Within DFT-r2SCAN, Li₂MnCrO₄ (C2/c) is found to have a largest site-resolved magnetic moment of 3.22 Bohr magnetons, a magnetisation μ_0M of 0.00 T and an energy gain of the FM state over the most stable alternative spin configuration of -69 meV per magnetic atom.